Calculations on a (0001) slab of Rh₇Co₂ [P3̄1m] (12.8 Å thick) with DFT (r2SCAN) (remark: not the ground state) yield an average nearest-neighbor distance of 2.594 Å, a slab thickness between the outermost nuclei of 10.69 Å and a minimum atomic pair distance r_min of 2.572 Å.